First-principles data

We ran HSE06-D3(BJ)//r2SCAN+rVV10 with a CCSD(T) cluster correction on the reaction Ge-O-H* + GaMe3 → Ge-O-GaMe2* + CH4 (next cycle's ligand exchange; following O-H* + GeCl4 → O-GeCl3* + HCl and then O-GeCl3* + H2O → O-GeCl2(OH)* + HCl and then O-GeCl2(OH)* + H2O → O-GeCl(OH)2* + HCl and then O-GeCl(OH)2* + H2O → O-Ge(OH)3* + HCl; the grafted Ge is bonded to one O of the surface) on α-cristobalite SiO2(101) with 4.9 single silanols per nm² (1.63 nm² cell) (remark: r2SCAN+rVV10 missed its lab check on barriers) and found that its activation energy Ea measured from the adsorbed state is 0.92 eV, its transition state energy ETS referenced to the non-interacting reactants is 0.04 eV, its reverse energy barrier from the product state before desorption is 1.69 eV and its maximum rise in energy from any state to a later one on the full reaction and desorption profile is 0.92 eV. We ran r2SCAN+rVV10 on InMe3 adsorbed on AlN(0001), with three F for every four top Al atoms (coverage 1.00 per nm², reacted: split into InC2H6 (on Al and F) and CH3 (on Al), 1 In-C bond opened) (remark: not checked against measurements; the slab has an unscreened polarization field; other products may be lower) and found that its reactive chemisorption energy, gas-phase reference (negative = exothermic) is -3.45 eV. We ran ωB97M-V//r2SCAN+rVV10 on the reaction Ag* + Cl* + H(Me2amd)(g) → Ag(Me2amd)* + HCl(g) (Me2amd = N,N'-dimethylacetamidinate) at a top Ag atom (originally bonded to 4 Cl) on AgCl(100) (1.81 nm² cell) (remark: not checked against measurements; the whole slab distorted, so it may not be the real surface) and found that its reaction energy of the ligand's uptake is 1.01 eV. We ran DD-r2SCAN on the Cd_Zr defect in monoclinic ZrO2 (P21/c, monoclinic) (μ_tot(q = 0) = 0 μB, μ_tot(q = -1) = 1 μB) (remark: a lower electronic state was found; one charge is never the lowest (negative U); one vibration describes it poorly; such values missed their lab check) and found that its S (q = 0, from the q = -1 geometry) is 30, its effective harmonic phonon energy of the q = 0 potential energy curve in the 0/-1 configuration coordinate diagram is 86 meV and its effective harmonic phonon energy of the q = -1 potential energy curve in the 0/-1 configuration coordinate diagram is 30 meV. When the band of the O-H stretch of weakly hydrogen-bonded OH bonded to Si (mixed with the O-H stretch of OH bonded to Si; one mode per cell) at the reacting site after the step O-H* + SiMe3(NMe2) → O-SiMe3* + HNMe2 on Si(111), with one OH on each top Si atom (1.2 nm² cell) is calculated with PBEsol (remark: not checked against measurements; an idealized termination; the product may have lower forms; rough, from few k-points), the infrared intensity per cell, sum of the two in-plane polarizations is 180 km/mol. When polar orthorhombic (Pca21) Hf0.5Zr0.5O2 with Sc on 6.25% of the cation sites and W on 3.12% of the cation sites (stress-free, one quasi-random Zr15Hf14Sc2WO64 cell, uniform polarization reversal with the polar and spacer layers swapping roles) is calculated with r2SCAN (remark: not checked against measurements; another path to the same state is lower), the barrier height for polarization switching is 59.4 meV per formula unit. When an O atom (neighbours Zn at 1.88 Å (which has 4 O), In at 2.02 Å (5 O), In at 2.08 Å (6 O); 3.49 Å from the defect) at an O vacancy (charge +2; the missing O was bonded to 4 In; nearest metals In at 2.3 Å, In at 2.7 Å, In at 2.7 Å, In at 2.9 Å and In at 3.5 Å) in a-InZnO (In:Zn = 5:1) is calculated with HSE06 ΔSCF on r2SCAN geometries (remark: not checked against measurements; a learned potential made the glass; includes a lasting rearrangement of the glass; without the cell's charged background, about 0.2 eV higher per unit of positive charge), the EB(O 1s) − ⟨EB(O 1s, defect-free film)⟩ is -0.08 eV. When a Hf atom (bonded to 4 O at 2.07 to 2.12 Å and 3 N at 2.42 to 2.61 Å; 2.6 Å from the defect's centre; 0.8 Å into the amorphous HfO2 from the interface at the N face (000-1) of GaN) at an N dangling bond (backed by three Ga) (charge -1; 0.9 Å into the GaN from the interface at the N face (000-1) of GaN) in a stack of HfO2 on (0001) GaN is calculated with r2SCAN ΔSCF on HSE06 geometries (remark: atoms' shifts narrowly missed their lab check; one small model of the interface; the frozen core made Hf's shifts 21% too large in test molecules), the ΔBE(Hf 4f) vs. the interior mean of defect-free amorphous HfO2 is -0.01 eV. When extra O atom at an interstitial site near the amorphous Hf0.5Zr0.5O2/amorphous SiO2 interface (interface 1, 4.0 Å into a-Hf0.5Zr0.5O2, bonds to 3 Hf + 1 O (q = +2) and to 1 Hf + 1 Si (q = -2)) is calculated with TASK (remark: one site in one model; includes a wider rearrangement of the stack; the defect moves or rebonds away from this site; not converged with the cell's size; the same calculation in HSE06 missed its lab check), the spacing of the (q/q−1) and (q+1/q) charge transition levels, U_eff = ε(q/q−1) − ε(q+1/q), at q = +1 is -0.67 eV. We ran r2SCAN on diffusion of magnesium in bulk aluminum (remark: this method missed its lab check) and found that its diffusion activation energy Q, including any defect formation is 1.44 eV. When the (F_C + C_Si) complex in 4H-SiC (on the hexagonal site of Si and the quasi-cubic site of C, magnetic moment 0 μB at charge +3 and 1 μB at charge +2, metastable configuration at charge +3) is calculated with HISS (remark: this method missed its lab check), the (+3/+2) triple donor level above the valence band is 1.06 eV and the (+3/+2) triple donor level below the conduction band is 2.62 eV. We ran DD-RSH-CAM on Se on N's site in Ta3N5 (Cmcm) (on the 8f site with 3 Ta neighbours at a mean 2.01 Å) and found that its nearest-neighbor Se-N distance (charge state +5) is 1.82 angstrom, its Se dopant offset from the lattice site at q = +5 is 2.06 angstrom, its nearest-neighbor Se-N distance (charge state +3) is 1.95 angstrom, its Se dopant offset from the lattice site at q = +3 is 1.54 angstrom, its nearest-neighbor Se-Ta distance (charge state +1) is 2.46 angstrom and its Se dopant offset from the lattice site at q = +1 is 1.00 angstrom.